When the Al(C2H5)3/NiAl(110) adsorption system (Al/Ni-terminated, 6.4 CO/nm² preadsorbed) (cell cross-section 0.94 nm^2) is calculated with RPBE//rev-vdW-DF2 (remark: the same calculation in rev-vdW-DF2 missed its lab check on clean surfaces; it binds differently on the clean surface), the change in adsorption energy from the clean surface (positive if weaker) is 0.49 eV.

When CH3OH adsorbed on ethylbenzene-precovered Ru(10-15) (1.8 PhEt/nm²) (1.69 nm² cell, PhEt: ethylbenzene) is calculated with optB88-vdW//rev-vdW-DF2 (remark: the same calculation in rev-vdW-DF2 missed its lab check on clean surfaces; the clean surface's cell may differ in width), the change in adsorption energy from the clean surface (positive if weaker) is 0.33 eV.

We ran rev-vdW-DF2 on NH3 adsorbed on Mo(110) with a precoverage of 1.7 C6H6 nm⁻² (cell cross-section 1.75 nm^2) (remark: this method missed its lab check on clean surfaces; the clean surface's cell may differ in width) and found that its change in adsorption energy from the clean surface (positive if weaker) is 0.26 eV.

When Rh(cyclo[C(CHCH3)CHCHCHCH]) adsorbed on Rh(111) precovered with 4.0 N per nm² (cell cross-section 1.01 nm^2) is calculated with RPBE//rev-vdW-DF2 (remark: the same calculation in rev-vdW-DF2 missed its lab check on clean surfaces; it binds differently on the clean surface), the change in adsorption energy from the clean surface (positive if weaker) is -0.19 eV.

We ran optB88-vdW//rev-vdW-DF2 on MoF6(ads) on Si-terminated t-MoSi2(112) with preadsorbed Si (16.9 nm⁻²) (cell cross-section 1.24 nm^2) (remark: the same calculation in rev-vdW-DF2 missed its lab check on clean surfaces; the layer rearranges into a lower form than its reference; a ligand has nearly left the adsorbed molecule; the layer has a lower arrangement that the search missed) and found that its change in adsorption energy from the clean surface (positive if weaker) is 0.18 eV.

When Ir(acac)3 adsorbed on Si-precovered Ir(111) (15.5 Si/nm²) (1.61 nm² cell, acac: acetylacetonate) is calculated with RPBE//rev-vdW-DF2 (remark: the same calculation in rev-vdW-DF2 missed its lab check on clean surfaces; it binds differently on the clean surface), the change in adsorption energy from the clean surface (positive if weaker) is -1.28 eV.

We ran optB88-vdW//rev-vdW-DF2 on Si3H8 on Cl-covered, Si-terminated TiSi2(111) (C54 phase, Cl coverage 10.3 nm⁻²) (cell cross-section 1.36 nm^2) (remark: the same calculation in rev-vdW-DF2 missed its lab check on clean surfaces; the surface itself rearranges; the layer rearranges into a lower form than its reference; an adsorbed state may be short-lived; it may split as it lands; the layer has a lower arrangement that the search missed; may include a further rebuilding of the surface; it binds differently on the clean surface) and found that its change in adsorption energy from the clean surface (positive if weaker) is 0.20 eV.